With r²SCAN, we obtain for Ba4Ru4As3P (space group I4mm) a density of states within about 0.4 eV of the Fermi level of 0.598 states/eV per atom, a shear modulus (Hill average) of 18.82 GPa, a Young's modulus (Hill average) of 47.66 GPa, an energy of mixing from BaRuP and BaRuAs in the P4/nmm structure of 0.591 meV/atom and a Poisson's ratio (Hill average) of 0.266. With vdW-DF2, we obtain for Ta₂MoZn (space group P4/mmm) a density of states within about 0.4 eV of the Fermi level of 0.505 states/eV per atom. With GGA-PBEsol, we obtain for the Ni_Fe defect in TaFe₄Rh (space group F4̄3m) (substitution level 1/16) a density of states within about 0.4 eV of the Fermi level of 1.085 states/eV per atom, a spin polarisation near the Fermi level of -3.20 %, a net spin moment of the cell of 24.79 μB and a largest spin moment on one atom of 1.800 μB. With AM05, we obtain for Pt3Ag5 (space group P4/mmm) a density of states within about 0.4 eV of the Fermi level of 0.738 states/eV per atom. With GGA-PBEsol, we obtain for Ca3AuIn3Si2 (space group P-62m) a density of states within about 0.4 eV of the Fermi level of 0.240 states/eV per atom. With DFT-LDA, we obtain for CaZn₂ (space group P6₃/mmc) a density of states within about 0.4 eV of the Fermi level of 0.467 states/eV per atom. Calculations on the Oᵢ⁰ defect in Sr₂Zn₄GeSi₃ (space group P4̄m2) (periodic cell with 30 atoms) with r²SCAN yield a density of states within about 0.4 eV of the Fermi level of 0.177 states/eV per atom. With r²SCAN, we obtain for a neutral Ag vacancy (4-fold site) in BaAg2GaGe (space group P4/nmm) (30-atom cell) a density of states within about 0.4 eV of the Fermi level of 0.526 states/eV per atom. Calculations on Ca2LaPt2 (space group I4/mmm) with r²SCAN yield a density of states within about 0.4 eV of the Fermi level of 0.602 states/eV per atom. With r²SCAN+D3(BJ), we obtain for a neutral Hf interstitial in Hf2TaS5Te (space group P3m1) (36-atom cell) a density of states within about 0.4 eV of the Fermi level of 0.280 states/eV per atom. Calculations on the Al_Ru defect in L12 NbRu₃ (substitution level 1/24) with GGA-PBEsol yield a density of states within about 0.4 eV of the Fermi level of 1.033 states/eV per atom. With GGA-PBEsol, we obtain for the Vac_N⁰ defect (site 2 of 5) in ZrTi₃NbN₅ (space group R3m) (periodic cell with 40 atoms) a density of states within about 0.4 eV of the Fermi level of 0.403 states/eV per atom. With r²SCAN, we obtain for Y₄N₃ (space group Pm3̄m) a density of states within about 0.4 eV of the Fermi level of 0.338 states/eV per atom. With GGA-PBEsol, we obtain for a neutral Ti-on-Co antisite (next to 5 Co, 1 Ni and 7 Ti) in Ti5Co6Ni (space group C2/m) (24-atom cell) a density of states within about 0.4 eV of the Fermi level of 0.900 states/eV per atom, a spin polarisation near the Fermi level of 1.94 %, a net spin moment of the cell of 1.037 μB and a largest spin moment on one atom of 0.358 μB. With r²SCAN+D3(BJ), we obtain for the Nb_Ta⁰ defect (site 4 of 4) in Ta₈Nb₅ (space group P1̄) (periodic cell with 26 atoms) a density of states within about 0.4 eV of the Fermi level of 1.259 states/eV per atom. With BEEF-vdW, we obtain for Y₄ZnPdAu₂Al₈ (space group Cm) a density of states within about 0.4 eV of the Fermi level of 0.385 states/eV per atom.